Q: What does optB86b-vdW give for a bilayer of GaSe-type In2SSe (S-In-In-Se from the bottom) sliding from AbbA BccB to AbbA CaaC stacking (sites lettered from the bottom, anions in capitals) (remark: not checked against measurements)?
A: The lattice constant set equal to that of the freestanding monolayer is 3.945 Å, the change in the potential step ΔV = V(vacuum above) − V(vacuum below) is -5.9 mV and the switchable 2D sheet polarization (half the size of the change in dipole per area normal to the plane) is 0.026 pC/m.

Q: What does optB86b-vdW give for a 4-layer stack of WSi2N4 in AbBcBbA CaAbAaC AbBcBbA BcCaCcB stacking (sites lettered from the bottom, anions in capitals) (remark: not checked against measurements)?
A: The lattice constant set equal to that of the freestanding monolayer is 2.908 Å, the potential step (top vacuum minus bottom vacuum) is 141.1 mV and the vertical 2D polarization (up is positive) is 1.249 pC/m.